Task: estimate the r2SCAN meta-GGA result for B on C's site next to O on C's site in 4H-SiC (space group P63mc) (4H polytype, charge -1, on the C site with 4 Si at 1.89 Å, atom: B with 4 Si at 1.92 to 1.99 Å, part of the defect).
Answer: Bader charge of B (ground state) -2.42 e

Task: estimate the r2SCAN meta-GGA result for a C-on-N substitution in zincblende BN (charge -1).
Answer: Bader charge of B (mean over 4 atoms 1.6 Å from the defect's centre) 2.09 e and Bader charge of N (mean over 12 atoms 2.6 Å from the defect's centre) -2.20 e

Task: estimate the r2SCAN on r2SCAN+rVV10 geometries result for a B atom (bonded to 3 F, and to O of the surface) of intact adsorbed BF3 on OH-terminated α-quartz SiO2(0001) with 9.7 OH nm⁻² as geminal silanols (coverage 0.70 per nm²).
Answer: Bader charge of B (ground state) 2.46 e, Bader charge of B (with the core hole, counting its charge) 2.34 e and adsorbate's gain of Bader electrons with the core hole (which overstates the charge transfer) 0.37